Computed values

* monoclinic Hf₃ZrIr₄Ni₄ (Cm): PET-OMat-S (machine-learned potential) cell volume per atom 15.9 Å³/atom
* monoclinic Hf₂ZrTiN₄ (C2/m): MACE-MPA-0 (machine-learned potential) cell volume per atom 11.4 Å³/atom
* orthorhombic Hf₂ZrTi₃In₂ (Fmmm): PET-OMat-S (machine-learned potential) cell volume per atom 20.1 Å³/atom
* rhombohedral Y₄Zn₃Sn (R-3m): r2SCAN+rVV10 cell volume per atom 23.3 Å³/atom
* orthorhombic TiCoGe (Pnma): HSE06 cell volume per atom 13.4 Å³/atom
* tetragonal Pt₂PdCu₃ (P4/mmm): PET-OMat-S (machine-learned potential) cell volume per atom 13.7 Å³/atom
* tetragonal Ni₂MnGa (I4/mmm): PET-OMat-S (machine-learned potential) cell volume per atom 12.1 Å³/atom
* SrTe (P63/mmc): PBEsol+D3(BJ) cell volume per atom 35.2 Å³/atom